First-principles data

## HfVTi₂O₈ in No. 65, +0.8% [100] uniaxial strain
DFT (PBEsol) results
net moment: 0.08 μB per atom

## Sn₂FeNbO₆ in No. 25
DFT-LDA results
net moment: 0.50 μB per atom

## Co₃Pd in No. 12, in the ferromagnetic phase
r2SCAN meta-GGA results
net moment: 1.48 μB per atom

## Fe₂Ni in No. 139, ε_biax = +1.6% in the (001) plane, all other strains zero
DFT (PBE) results
net moment: 1.94 μB per atom

## MnFeP2Se6, sheet
DFT-LDA results
net moment: 0.50 μB per atom

## K₂VF₅ in No. 12
PBE+U results
net moment: 0.00 μB per atom

## RuFe₂Ni in No. 123, at 15 GPa
DFT (PBE) results
net moment: 1.26 μB per atom

## LaNi₃B₄O₁₂ in No. 155
HSEsol results
net moment: 0.15 μB per atom